| crystal | case | method | remark | result |
|---|---|---|---|---|
| phosphorus-doped oxide (PSG) with 1 P per 8 Si (Si₃₂P₄O₇₄ cell) | reaction P=O + HF → P(F)-OH of one molecule with one P=O bond, at one 1.45 Å bond picked as typical, with the attacked P bonded to O at 1.45, O at 1.55, O at 1.55 and O at 1.59 Å, and the double bond's O to 1 P, with the molecule beside it, before it reacts | r2SCAN+rVV10 | the glass is a bond-switching model | Bader effective charge of the P being attacked 3.79 e; double-bond O Bader charge -1.48 e; q_Bader(F of the molecule) -0.81 e; Bader charge on the transferred H atom 0.76 e |
| borophosphosilicate glass (Si₂₈B₆P₄O₇₅, B:P:Si = 3:2:14) | reaction P=O + H2O → P(OH)-OH of one molecule with one P=O bond, at one 1.45 Å bond picked as typical, with the attacked P bonded to O at 1.45, O at 1.57, O at 1.57 and O at 1.58 Å, and the double bond's O to P at 1.45 Å, the 1st of 2 such, before the molecule comes | r2SCAN+rVV10 | the glass is a bond-switching model | Bader effective charge of the P being attacked 3.76 e; double-bond O Bader charge -1.46 e |